compound, space group, system, theory, density of states within about 0.2 eV of the Fermi energy [states/eV per atom]
orthorhombic intermetallic BaIrIn2 (001), Cmcm, 12.1 Å film, r²SCAN+SOC, 0.519